DFT results

Crystal & Space group & Method & Remark & Result \\
\hline
Fe3O12ReSr4 & #229 & r2SCAN+U & - & magnitude of the spin contribution to the iron magnetic moment in the presence of SOC 3.90 μ_B \\
C13H14ClNO2S2 & #4 & r2SCAN+rVV10 & - & average Bader charge of C 0.16 e; average Bader charge of H 0.11 e; average Bader charge of O -1.19 e; average Bader charge of N -1.26 e; average Bader charge of S 0.17 e; average Bader charge of Cl -0.28 e \\
Co2Ni5Rh5 & #12 & r2SCAN meta-GGA & - & volume 12.2 Å³ per atom \\
SrCuGe & P-6m2 & r2SCAN meta-GGA & - & average Bader volume of Sr 19.9 Å³; average Bader volume of Cu 21.1 Å³; average Bader volume of Ge 28.9 Å³ \\
Ga8Rh3Sr3 & #71 & r2SCAN meta-GGA & - & 4d orbital population per Rh atom (occupied states) 8.5; band center ε_4d − EF of occupied Rh states -2.28 eV; 4s orbital population per Ga atom (occupied states) 1.2; band center ε_4s − EF of occupied Ga states -6.38 eV; 4p orbital population per Ga atom (occupied states) 2.2; band center ε_4p − EF of occupied Ga states -2.90 eV \\
H3IrLu & #63 & r2SCAN meta-GGA & - & average Bader volume of Lu 12.7 Å³; average Bader volume of Ir 20.1 Å³; average Bader volume of H 5.0 Å³ \\
Ge3La8SSe4 & #166 & r2SCAN+rVV10 & - & ε1 at 633 nm 4.9; ε″(633 nm) 7.4 \\
Ag2AlZn9 & #123 & r2SCAN meta-GGA & - & ε1 at 633 nm -32; ε″(633 nm) 12 \\
Cu3Ga5La2 & #115 & r2SCAN meta-GGA & - & ε1 at 633 nm 0.17; ε″(633 nm) 19 \\
Br4CrHg2Rb2 & #139 & r2SCAN+rVV10 & - & electron DOS effective mass 6.1 m_0; 300 K effective density of conduction-band states NC 3.8e+20 cm⁻³; energy of the next same-spin conduction band above the lowest conduction band 0.00 eV; effective hole mass 1.1 m_0; effective hole mass for density of states calculations 1.2 m_0; effective density of states in the valence band at room temperature 3.3e+19 cm⁻³ \\
aluminium tribromide & #14 & r2SCAN+rVV10 & - & conduction-band effective mass along the bc-plane normal 0.38 m_0; effective mass of electrons along the crystallographic c axis 0.43 m_0; effective electron mass in the b direction 0.45 m_0 \\
Ni6Pt5V & #71 & r2SCAN meta-GGA & - & density of states at the Fermi level with spin-orbit coupling 1.02 per eV per atom; spin-orbit-corrected cohesive energy E_coh 5.00 eV atom⁻¹ \\
P2SiTe3Y6 & #12 & r2SCAN+rVV10 & metallic, and in good metals electrons carry most of the heat & Pugh ratio (K/G) 1.52; speed of longitudinal sound waves 5.14 km/s; transverse sound velocity 3.04 km/s; mean sound speed 3.37 km/s; θD 338 K; κph,min 0.71 W/m-K \\
Cu2ScY & #38 & r2SCAN meta-GGA & - & dip position in the reflection spectrum 420 nm; reflectance at the dip minimum 38 % \\
Cu2MgSc2 & #127 & r2SCAN meta-GGA & - & ΔHf -0.23 eV atom⁻¹ \\
Sr6NiGa & Amm2 & r2SCAN meta-GGA & - & 3d orbital population per Ni atom (occupied states) 9.1; band center ε_3d − EF of occupied Ni states -1.61 eV; 4s orbital population per Ga atom (occupied states) 1.7; band center ε_4s − EF of occupied Ga states -6.12 eV; 4p orbital population per Ga atom (occupied states) 3.2; band center ε_4p − EF of occupied Ga states -1.83 eV \\